Calculated properties

hexagonal close-packed Ru
functional: r2SCAN
density of states within about 0.2 eV of the Fermi level: 0.758 states/eV per atom
mean Fermi velocity: 7.134 10⁵ m/s

HfVMo2 in P2/m
functional: r2SCAN
density of states within about 0.2 eV of the Fermi level: 1.050 states/eV per atom
mean Fermi velocity: 4.041 10⁵ m/s